* low-density a-InGaZnO4 (ρ = 5.53 g/cm³), O atom (of a hydroxyl; neighbours Ga at 1.90 Å (which has 5 O), Zn at 2.10 Å (4 O), Zn at 2.13 Å (4 O); H at 0.993 Å; 0.99 Å from the defect) at interstitial H (charge +1; as a hydroxyl; nearest metals Ga at 2.3 Å, Zn at 2.4 Å, Zn at 2.5 Å, Zn at 2.5 Å and Ga at 2.9 Å), broadened by 1 eV, energy scale aligned to the experimental peak of ZnO: r2SCAN with half a core hole (remark: such values missed their lab check; a learned potential made the glass) onset energy of the oxygen K-edge NEXAFS spectrum at the 0.25 Mb level 534.95 eV, centroid energy of the O K-edge absorption spectrum between 528 and 548 eV 540.33 eV, oxygen K-shell absorption peak energy E_p (only peak) 539.2 eV
* non-crystalline In-Ga oxide of metal composition In:Ga = 1:2, O atom (of a hydroxyl; neighbours Ga at 1.92 Å (which has 5 O), In at 2.10 Å (5 O); H at 0.971 Å; 0.97 Å from the defect) at interstitial H (charge +1; as a hydroxyl; nearest metals Ga at 2.4 Å, In at 2.6 Å, Ga at 3.1 Å, Ga at 3.2 Å and In at 3.2 Å), broadened by 1 eV, energy scale aligned to the experimental peak of ZnO: r2SCAN with a full core hole (remark: such values missed their lab check; a learned potential made the glass; includes a lasting rearrangement of the glass) onset energy of the oxygen K-edge NEXAFS spectrum at the 0.25 Mb level 533.41 eV, centroid energy of the O K-edge absorption spectrum between 528 and 548 eV 539.27 eV, oxygen K-shell absorption peak energy E_p (only peak) 536.8 eV
* non-crystalline In-Ga oxide of metal composition In:Ga = 1:5, O atom (neighbours Ga at 1.84 Å (which has 4 O), Ga at 1.89 Å (4 O), In at 2.10 Å (6 O)), no defects, quench #2, broadening = 1 eV, energy calibrated to expt. ZnO peak: r2SCAN with a full core hole (remark: such values missed their lab check; a learned potential made the glass) onset energy of the oxygen K-edge NEXAFS spectrum at the 0.25 Mb level 532.64 eV, centroid energy of the O K-edge absorption spectrum between 528 and 548 eV 538.82 eV, 1st peak energy in O K-XANES (of 3 peaks) 534.8 eV, O K-edge XAS peak position (peak 2 of 3) 538.1 eV, O K-edge XANES peak position (peak 3 of 3) 546.1 eV
* amorphous multicomponent oxide with In, Ga and Zn cations in a mole ratio of 2:3:1, O atom (neighbours Ga at 1.90 Å (which has 3 O), In at 2.15 Å (6 O), In at 2.20 Å (5 O); 3.25 Å from the defect) at an O vacancy (charge 0; the missing O was bonded to 2 Ga and 1 Zn; nearest metals Ga at 1.6 Å, Ga at 1.7 Å, Zn at 2.7 Å, Ga at 3.4 Å and Zn at 3.5 Å), broadened by 1 eV, energy scale aligned to the experimental peak of ZnO: LAK with a full core hole on r2SCAN geometries (remark: such values missed their lab check; a learned potential made the glass) onset energy of the oxygen K-edge NEXAFS spectrum at the 0.25 Mb level 531.33 eV, centroid energy of the O K-edge absorption spectrum between 528 and 548 eV 538.18 eV, 1st peak energy in O K-XANES (of 3 peaks) 533.4 eV, O K-edge XAS peak position (peak 2 of 3) 536.1 eV, O K-edge XANES peak position (peak 3 of 3) 542.5 eV
* amorphous In-Ga-Zn oxide (In:Ga:Zn = 3:1:1), O atom (neighbours Ga at 1.90 Å (which has 5 O), In at 2.01 Å (4 O), In at 2.03 Å (5 O); 2.67 Å from the defect) at an O vacancy (charge 0; the missing O was bonded to 4 In; nearest metals In at 1.9 Å, In at 2.3 Å, In at 2.6 Å, In at 2.6 Å and In at 2.8 Å), 1 eV broadening, energy scale calibrated to ZnO's measured peak: LAK with a full core hole on r2SCAN geometries (remark: such values missed their lab check; a learned potential made the glass; it may ionize in a larger cell) onset energy of the oxygen K-edge NEXAFS spectrum at the 0.25 Mb level 531.24 eV, centroid energy of the O K-edge absorption spectrum between 528 and 548 eV 538.85 eV, 1st peak energy in O K-XANES (of 5 peaks) 532.2 eV, O K-edge XAS peak position (peak 2 of 5) 533.9 eV, O K-edge XANES peak position (peak 3 of 5) 536.2 eV, X-ray absorption peak energy E_p (O K edge, 4th of 5 peaks) 539.8 eV
* non-crystalline Ga-Zn oxide of metal composition Ga:Zn = 1:2, O atom (of a hydroxyl; neighbours Ga at 1.88 Å (which has 4 O), Zn at 1.99 Å (4 O); H at 0.989 Å; 0.99 Å from the defect) at interstitial H (charge +1; as a hydroxyl; nearest metals Ga at 2.4 Å, Zn at 2.4 Å, Zn at 2.4 Å, Zn at 2.7 Å and Zn at 2.9 Å), broadened by 1 eV, energy scale aligned to the experimental peak of ZnO: LAK with a full core hole on r2SCAN geometries (remark: such values missed their lab check; a learned potential made the glass; includes a lasting rearrangement of the glass) onset energy of the oxygen K-edge NEXAFS spectrum at the 0.25 Mb level 533.95 eV, centroid energy of the O K-edge absorption spectrum between 528 and 548 eV 539.71 eV, oxygen K-shell absorption peak energy E_p (only peak) 538.6 eV
* amorphous Ga-Zn oxide (Ga:Zn = 1:1), O atom (neighbours Ga at 1.88 Å (which has 5 O), Zn at 1.91 Å (4 O), Zn at 1.98 Å (5 O), Zn at 2.34 Å (5 O)), defect-free, quenched sample 4, 1 eV broadening, energy scale calibrated to ZnO's measured peak: LAK with a full core hole on r2SCAN geometries (remark: such values missed their lab check; a learned potential made the glass) onset energy of the oxygen K-edge NEXAFS spectrum at the 0.25 Mb level 532.23 eV, centroid energy of the O K-edge absorption spectrum between 528 and 548 eV 538.73 eV, 1st peak energy in O K-XANES (of 2 peaks) 534.2 eV, O K-edge XAS peak position (peak 2 of 2) 537.7 eV